Relaxed structures from a DFT study of a Si dangling bond (backed by two O and one Si) near the interface of SiO2 on Si0.75Ge0.25(110) strained to Si

They can include metastable forms and reference structures, such as a clean host or a free molecule. Learned potentials proposed many of the starting structures, and made any amorphous part.

A reaction's end (Ge24H6O73Si128, charge -1, net moment 1 μB), relaxed in HSE06:
231
Lattice="10.8886 0 0 0 11.5491 0 -0.1192 0.8476 31.2664" pbc="T T T"
Si 1.502 4.095 0.546
Si 1.495 0.323 0.639
Si 7.961 6.082 0.636
Si 7.931 2.167 0.654
Si 2.855 6.039 0.682
Si 1.461 7.904 0.655
Si 2.725 9.883 0.725
Si 2.897 2.207 0.786
Si 6.68 4.139 0.849
Si 6.704 8.037 0.848
Si 8.06 9.942 0.806
Si 6.621 0.225 0.863
Si -0.003 0.307 2.514
Si 9.491 2.206 2.47
Si 0.012 4.125 2.456
Si 9.487 6.026 2.468
Ge 0.007 7.954 2.568
Si 9.531 9.93 2.617
Si 4.018 6.05 2.716
Si 3.984 9.909 2.709
Si 5.341 0.252 2.792
Si 4.043 2.186 2.797
Ge 5.399 4.129 2.822
Ge 5.388 7.997 2.801
Si 1.227 0.273 4.548
Si 8.155 2.197 4.473
Si 1.276 4.166 4.49
Si 8.197 6.047 4.497
Si 6.778 0.294 4.622
Si 2.66 6.051 4.606
Si 1.291 7.946 4.607
Ge 2.637 9.906 4.647
Ge 8.178 9.908 4.603
Ge 2.603 2.203 4.651
Si 6.853 4.133 4.668
Si 6.819 7.947 4.677
Si 10.843 0.247 6.515
Ge 9.459 2.172 6.486
Ge 10.861 4.156 6.498
Si 4.074 6.046 6.506
Si 9.488 6.093 6.467
Si 10.854 7.984 6.542
Si 5.453 0.261 6.564
Ge 4.069 2.212 6.596
Si 5.464 4.149 6.559
Si 5.428 7.974 6.574
Si 4.078 9.902 6.57
Si 9.504 9.893 6.582
Ge 8.116 6.066 8.428
Ge 1.337 0.27 8.477
Si 6.784 0.27 8.492
Si 2.692 2.226 8.536
Si 8.117 2.194 8.473
Si 1.326 4.111 8.486
Si 6.765 4.105 8.495
Ge 2.71 6.056 8.475
Si 1.329 8.002 8.461
Si 6.74 8.011 8.528
Si 2.733 9.877 8.504
Si 8.138 9.903 8.498
Si 9.48 2.192 10.398
Si -0.018 4.089 10.416
Si 4.069 6.092 10.434
Ge 9.537 6.067 10.405
Si 0.013 8.026 10.409
Si 9.504 9.903 10.414
Ge 5.396 11.821 10.447
Si 10.844 11.823 10.443
Si 3.999 2.207 10.47
Ge 5.407 4.128 10.46
Si 5.423 7.992 10.482
Si 4.028 9.866 10.472
Si 8.127 2.198 12.326
Si 2.667 2.191 12.399
Si 1.311 4.107 12.36
Si 6.774 4.097 12.413
Ge 2.668 6.074 12.357
Ge 8.129 6.056 12.397
Si 1.297 8.03 12.376
Si 6.737 7.998 12.438
Si 2.7 9.905 12.416
Ge 8.155 9.906 12.391
Si 1.334 11.807 12.364
Si 6.768 11.841 12.403
Si 4.053 2.175 14.3
Ge 9.518 2.225 14.259
Si 5.415 4.08 14.326
Si 0.005 4.165 14.31
Ge 4.089 6.076 14.345
Si 9.527 6.079 14.318
Si -0.023 7.989 14.315
Si 5.412 11.827 14.325
Si 5.418 8.044 14.395
Si 4.018 9.926 14.392
Si 9.478 9.859 14.379
Ge 0.007 11.78 14.358
Si 1.465 4.111 16.164
Si 6.743 4.112 16.247
Ge 8.094 6.072 16.229
Si 6.767 11.815 16.246
Si 2.775 2.172 16.256
Ge 8.192 2.202 16.279
Si 2.69 6.076 16.263
Si 8.1 9.901 16.289
Si 1.355 11.849 16.344
Ge 1.212 7.979 16.367
Si 6.689 8.027 16.383
Si 2.673 9.896 16.363
Si 0.176 4.246 18.069
Si 9.572 6.05 18.075
Si 4.131 2.186 18.194
Si 9.687 2.346 18.175
Si 5.436 4.133 18.207
Si 3.999 6.004 18.207
Si 9.473 9.882 18.181
Si 5.447 11.784 18.191
Si -0.055 11.794 18.259
Si -0.045 7.979 18.426
Si 5.269 7.951 18.353
Si 3.973 9.975 18.364
H 3.205 2.176 19.364
O 8.645 2.785 19.381
O 8.634 5.541 19.357
O 6.405 4.147 19.547
O 1.005 4.401 19.507
O 8.543 10.089 19.549
O 6.432 11.703 19.512
O 3.103 5.989 19.586
O 0.831 11.576 19.638
O 6.093 7.684 19.782
O 3.122 10.3 19.753
Si 7.98 4.17 19.901
Si 7.44 10.846 20.43
Si 1.912 5.35 20.456
Si 1.769 10.657 20.58
H 9.84 7.937 21.029
O 1.129 9.272 21.071
O 1.086 6.513 21.199
Si 6.13 8.191 21.305
O 6.666 9.714 21.296
O 8.239 4.152 21.477
Si 0.351 7.926 21.522
O 8.085 11.888 21.49
O 2.539 4.427 21.624
O 1.965 11.506 21.942
O 4.659 8.208 21.999
O 7.013 7.224 22.284
O 4.982 3.97 22.573
O 3.154 2.08 22.659
Si 3.389 3.674 22.731
Si 8.72 4.596 22.924
Si 7.721 0.82 22.984
O 6.636 2.005 23.018
O 9.192 6.151 23.017
Si 2.095 0.979 23.172
O 9.959 3.707 23.423
Si 8.117 7.277 23.481
O 0.728 1.711 23.647
Si 6.104 3.404 23.601
Si 4.485 8.332 23.599
O 8.443 8.867 23.66
O 9.063 1.249 23.75
O 7.382 4.369 23.829
O 7.041 11.157 23.775
O 3.262 9.298 23.961
Si 10.214 2.29 24.161
O 4.132 6.872 24.219
O 5.856 8.908 24.249
H 0.531 9.247 24.192
O 2.965 4.085 24.252
Si 7.255 9.71 24.405
O 2.642 11.748 24.484
O 0.832 9.84 24.889
O 5.354 3.261 25.041
O 7.837 6.855 25.042
Si 2.399 10.222 24.967
Si 3.911 3.807 25.543
Si 3.622 6.695 25.748
O 10.104 2.542 25.769
O 2.022 6.94 25.86
O 7.606 9.934 25.966
O 10.29 7.123 26.138
O 9.037 4.876 26.337
O 4.032 5.233 26.305
Si 8.806 6.474 26.283
O 3.257 2.699 26.504
O 2.891 10.023 26.502
H 6.654 12.258 26.472
O 4.38 7.838 26.588
Si 9.462 3.445 26.947
Si 0.812 7.054 26.92
Si 6.778 10.895 26.986
O 5.33 10.257 27.209
Si 4.085 9.266 27.284
O 8.126 7.037 27.635
O 8.147 2.798 27.651
O 1.392 1.32 27.811
Si 2.662 2.303 27.938
O 0.897 5.798 27.916
O 1.01 8.327 27.88
O 10.497 3.612 28.182
O 7.503 10.91 28.429
O 9.888 12.044 28.571
O 2.186 3.651 28.701
O 9.694 9.448 28.729
O 3.764 1.521 28.832
Si 0.806 4.484 28.814
O 3.861 8.878 28.845
O 7.398 4.958 28.943
Si 7.473 3.362 29.011
Si 7.429 6.555 29
Si 0.561 12.133 28.977
O 5.949 2.858 29.104
O 5.919 7.137 29.095
Si 0.369 9.197 29.056
O 1.128 10.626 29.136
Si 8.944 10.833 29.098
Si 4.806 2.086 29.926
Si 4.765 7.985 29.854
O 8.32 2.925 30.333
O 8.312 6.991 30.299
O 0.681 1.331 30.409
O 0.56 4.855 30.37
O 0.496 8.527 30.519
O 3.78 6.985 30.662
O 8.839 10.921 30.701
O 5.51 0.925 30.798
O 3.988 3.061 30.921
O 5.512 8.997 30.865
H 3.555 10.752 30.857
H 5.586 5.026 31

A reaction's end (Ge24H6O73Si128, charge -1, net moment 1 μB), relaxed in HSE06:
231
Lattice="10.8886 0 0 0 11.5491 0 -0.1192 0.8476 31.2664" pbc="T T T"
Si 1.494 4.078 0.562
Si 7.949 6.061 0.647
Si 1.487 0.307 0.653
Si 7.917 2.15 0.663
Si 2.845 6.022 0.695
Si 1.451 7.887 0.667
Si 2.715 9.866 0.737
Si 2.888 2.189 0.798
Si 8.051 9.924 0.82
Si 6.611 0.206 0.869
Si 6.665 4.12 0.858
Si 6.696 8.018 0.862
Si 10.872 0.286 2.521
Si 9.478 2.185 2.474
Si -0.002 4.102 2.464
Si 9.475 6.004 2.475
Ge -0.008 7.933 2.575
Si 9.518 9.91 2.629
Si 4.006 6.03 2.726
Si 3.972 9.89 2.719
Si 5.33 0.231 2.799
Si 4.031 2.164 2.806
Ge 5.385 4.107 2.831
Ge 5.375 7.976 2.811
Si 8.143 2.176 4.476
Si 1.264 4.147 4.494
Si 8.182 6.028 4.502
Si 1.216 0.251 4.55
Si 6.769 0.276 4.626
Si 2.645 6.029 4.614
Si 1.277 7.923 4.61
Ge 8.165 9.888 4.612
Ge 2.588 2.182 4.657
Si 6.845 4.114 4.673
Si 6.807 7.926 4.685
Ge 2.622 9.883 4.655
Si 10.834 0.23 6.517
Ge 9.454 2.16 6.487
Ge 10.853 4.143 6.503
Si 4.07 6.035 6.503
Si 9.478 6.079 6.465
Si 10.844 7.966 6.542
Si 5.446 0.247 6.568
Ge 4.065 2.203 6.597
Si 5.458 4.138 6.562
Si 5.418 7.961 6.581
Si 4.074 9.892 6.572
Si 9.499 9.879 6.586
Ge 8.105 6.06 8.422
Si 1.329 8.002 8.449
Ge 1.335 0.269 8.472
Si 6.783 0.265 8.488
Si 2.69 2.224 8.537
Si 8.114 2.188 8.474
Si 1.323 4.107 8.479
Si 6.763 4.097 8.489
Ge 2.705 6.05 8.47
Si 6.736 8.013 8.525
Si 2.729 9.874 8.502
Si 8.135 9.898 8.501
Si 9.49 2.197 10.387
Si -0.014 4.089 10.411
Si 4.078 6.097 10.423
Ge 9.548 6.072 10.387
Si 0.014 8.032 10.393
Si 9.515 9.913 10.401
Si -0.037 11.83 10.441
Ge 5.398 11.825 10.439
Si 4.002 2.21 10.461
Ge 5.407 4.128 10.452
Si 5.423 7.996 10.478
Si 4.034 9.872 10.458
Si 8.136 2.209 12.311
Ge 2.679 6.08 12.345
Si 1.312 8.042 12.339
Si 2.68 2.202 12.395
Si 1.319 4.118 12.351
Si 6.781 4.108 12.397
Ge 8.131 6.067 12.371
Si 6.74 8.01 12.425
Si 2.711 9.916 12.405
Ge 8.154 9.921 12.37
Si 1.348 11.822 12.354
Si 6.774 11.862 12.388
Ge 9.53 2.243 14.243
Si -0.041 8.009 14.243
Si 4.067 2.197 14.298
Si 5.437 4.095 14.319
Si 0.017 4.179 14.303
Ge 4.115 6.089 14.32
Si 9.536 6.086 14.283
Ge 0.022 11.803 14.349
Si 5.43 11.851 14.315
Si 5.428 8.065 14.386
Si 9.483 9.893 14.354
Si 4.04 9.953 14.376
Si 1.469 4.127 16.162
Si 6.755 4.124 16.248
Si 2.722 6.073 16.242
Ge 8.091 6.095 16.185
Ge 1.285 8.004 16.212
Si 6.766 11.844 16.246
Si 2.789 2.193 16.255
Ge 8.216 2.218 16.269
Si 2.704 9.944 16.349
Si 8.093 9.925 16.258
Si 1.359 11.876 16.341
Si 6.689 8.05 16.382
Si 9.531 5.971 18.042
Si 0.199 4.241 18.083
Si 10.695 8 18.102
Si 4.135 2.204 18.196
Si 9.689 2.361 18.18
Si 5.443 4.147 18.204
Si 4.012 6.022 18.194
Si 9.431 9.987 18.168
Si 5.45 11.801 18.195
Si -0.03 11.832 18.272
Si 5.277 7.969 18.355
Si 3.977 9.988 18.368
H 0.803 7.957 19.183
H 3.211 2.202 19.37
O 8.636 2.793 19.376
O 8.62 5.546 19.358
O 0.981 4.464 19.54
O 6.441 11.712 19.513
O 6.394 4.159 19.561
O 3.104 6.013 19.571
O 8.546 10.09 19.565
O 0.813 11.553 19.666
O 6.077 7.694 19.797
O 3.105 10.285 19.757
Si 7.968 4.169 19.91
Si 7.435 10.856 20.444
Si 1.926 5.391 20.468
Si 1.76 10.636 20.598
O 1.102 9.216 21.032
O 1.123 6.607 21.177
Si 6.113 8.204 21.32
O 6.66 9.723 21.302
O 8.247 4.151 21.479
O 8.085 11.895 21.499
O 2.543 4.48 21.644
O 4.643 8.235 22.02
O 1.95 11.459 21.974
Si 0.838 7.961 22.056
O 6.993 7.233 22.295
O 3.112 2.086 22.6
O 4.973 3.96 22.573
Si 3.38 3.672 22.729
Si 8.718 4.605 22.927
Si 7.719 0.826 22.994
O 6.631 2.007 23.023
O 9.181 6.167 22.991
Si 2.085 0.98 23.172
O 9.958 3.719 23.433
Si 8.106 7.279 23.489
O 0.718 1.709 23.646
Si 6.099 3.407 23.606
Si 4.484 8.351 23.628
O 8.439 8.867 23.659
O 9.058 1.262 23.755
O 7.375 4.379 23.821
O 7.041 11.159 23.778
O 3.261 9.324 23.983
Si 10.211 2.299 24.172
O 4.111 6.886 24.22
O 2.956 4.056 24.254
O 5.861 8.914 24.268
H 0.563 9.199 24.329
Si 7.263 9.716 24.418
O 2.672 11.788 24.49
O 0.837 9.937 24.888
O 5.351 3.266 25.045
O 7.836 6.848 25.044
Si 2.413 10.268 24.993
Si 3.903 3.798 25.551
O 10.103 2.545 25.775
Si 3.602 6.698 25.753
O 2.002 6.939 25.857
O 7.625 9.943 25.972
O 10.28 7.121 26.148
O 9.03 4.87 26.339
O 4.016 5.234 26.296
Si 8.797 6.468 26.297
O 3.256 2.691 26.512
O 2.909 10.052 26.521
H 6.653 12.251 26.484
O 4.36 7.842 26.586
Si 0.801 7.045 26.934
Si 9.454 3.441 26.96
Si 6.789 10.891 27.002
O 5.349 10.234 27.211
Si 4.088 9.267 27.302
O 8.109 7.031 27.641
O 8.139 2.789 27.654
O 1.384 1.314 27.812
Si 2.657 2.292 27.947
O 0.892 5.789 27.921
O 1.01 8.325 27.88
O 10.49 3.609 28.19
O 7.506 10.903 28.443
O 9.886 12.034 28.582
O 2.182 3.645 28.699
O 9.695 9.439 28.733
O 3.757 1.506 28.833
Si 0.802 4.476 28.827
O 7.384 4.944 28.932
O 3.859 8.872 28.854
Si 7.46 3.349 29.018
Si 7.411 6.54 29.008
Si 0.559 12.125 28.986
O 5.937 2.842 29.103
O 5.901 7.122 29.093
Si 0.37 9.189 29.065
O 1.129 10.617 29.136
Si 8.947 10.822 29.117
Si 4.797 2.07 29.934
Si 4.755 7.97 29.867
O 8.307 2.915 30.337
O 8.295 6.973 30.304
O 0.684 1.323 30.413
O 0.556 4.845 30.378
O 0.498 8.511 30.52
O 3.762 6.973 30.665
O 8.839 10.902 30.716
O 5.503 0.907 30.798
O 3.973 3.042 30.923
O 5.509 8.978 30.871
H 3.543 10.734 30.866
H 5.576 5.007 31.003
